First-principles data

formula & symmetry & system & method & result \\
\hline
YHfCo$_{11}$ & Imm2 & +2.25% shear strain between [001] and [010] & PET-OMat-S (machine-learned potential) & E$_{strained}$ − E$_{unstrained}$ 0.897 meV atom⁻¹; shear stress component 0.982 GPa \\
SiGe & Pnma & +1% uniaxial strain along [010] & Tersoff (force field) & E$_{strained}$ − E$_{unstrained}$ 0.931 meV atom⁻¹; uniaxial stress σ (positive in tension) 1.411 GPa \\
Mn$_2$FeNi & P4/mmm & -2.25% biaxial strain in the (100) plane, other dimensions held & MEAM (force field) & E$_{strained}$ − E$_{unstrained}$ 12.26 meV atom⁻¹; mean in-plane stress (negative in compression) -7.776 GPa \\
2H-molybdenum(IV) telluride & - & -2% biaxial strain in the (0001) plane & rev-vdW-DF2 & E$_{strained}$ − E$_{unstrained}$ 10.20 meV atom⁻¹; mean in-plane stress (negative in compression) -3.248 GPa \\